Computed values

formula & symmetry & system & functional & remark & result \\
\hline
Hg$_{2}$GeO$_{4}$ & Fddd & 2D slab, 1L & PBE+D3(BJ) & doubtful & cell parameter a 5.690 Å; cell length b 11.51 Å \\
WTiLi$_{2}$O$_{6}$ & R3 & - & PBE & - & cell parameter a 5.108 Å; unit cell dimension c 13.71 Å \\
ordered Ga$_{0.5}$Al$_{0.5}$Sb & P3m1 & Si atom occupying a Sb lattice site (Si$_{Sb}$) (site 5 of 6), site fraction 1/18 & PBEsol & - & cell parameter a 4.300 Å; unit cell dimension c 21.36 Å; average nearest-neighbor distance at the 4-coordinate dopant site 2.427 Å; change in cell volume per atom -1.530 % \\
WSiC$_{2}$ & P3m1 & Ga atom occupying a Si lattice site (Ga$_{Si}$) (site 2 of 3), site fraction 1/12 & r2SCAN & - & cell parameter a 3.111 Å; unit cell dimension c 16.65 Å; average nearest-neighbor distance at the 4-coordinate dopant site 2.029 Å; change in cell volume per atom 0.872 % \\
cristobalite-type BPO$_{4}$ & I$\bar{4}$ & Sn atom occupying a B lattice site (Sn$_{B}$), site fraction 1/8 & r2SCAN & - & cell parameter a 4.454 Å; unit cell dimension c 6.748 Å; average nearest-neighbor distance at the 4-coordinate dopant site 2.071 Å; change in cell volume per atom 5.981 % \\
CuAl & R$\bar{3}$m & Mn atom occupying a Cu lattice site (Mn$_{Cu}$), site fraction 1/16 & LDA & - & cell parameter a 2.718 Å; unit cell dimension c 12.09 Å; average nearest-neighbor distance at the 12-coordinate dopant site 2.634 Å; change in cell volume per atom -0.487 % \\
HfSr$_{2}$GeO$_{6}$ & Fm$\bar{3}$m & - & PBEsol & - & cell parameter a 7.878 Å; mass per unit volume 7.095 g/cm3; avg. NN distance r$_{NN}$ 2.089 Å; avg. distance from Sr to its 12 NNs 2.786 Å \\
ZrCdP$_{2}$ & P3m1 & Ti atom occupying a Zr lattice site (Ti$_{Zr}$), site fraction 1/9 & PBEsol & - & cell parameter a 4.330 Å; unit cell dimension c 5.459 Å; average nearest-neighbor distance at the 5-coordinate dopant site 2.545 Å; change in cell volume per atom -1.033 % \\
ZnMg$_{5}$O$_{6}$ & Cmmm & Bi atom occupying a Mg lattice site (Bi$_{Mg}$) (site 2 of 3), site fraction 1/10 & PBEsol & - & cell parameter a 4.362 Å; cell length b 13.22 Å; unit cell dimension c 4.316 Å; average nearest-neighbor distance at the 6-coordinate dopant site 2.332 Å; change in cell volume per atom 10.30 % \\
YScAl4N6 & Cm & Ge substituting for N (site 2 of 4), 1 in 18 & PBEsol & - & cell parameter a 5.742 Å; cell length b 9.979 Å; unit cell dimension c 5.207 Å; average nearest-neighbor distance at the 4-coordinate dopant site 2.390 Å; change in cell volume per atom 3.996 % \\
RuCo2NiSi8 & P4/mmm & Cu substituting for Co, 1 in 4 & PBEsol & - & cell parameter a 5.428 Å; unit cell dimension c 5.447 Å; average nearest-neighbor distance at the 8-coordinate dopant site 2.407 Å; change in cell volume per atom 1.477 % \\
Hf3NbN4 & Pm-3m & - & PBE & - & cell parameter a 4.513 Å \\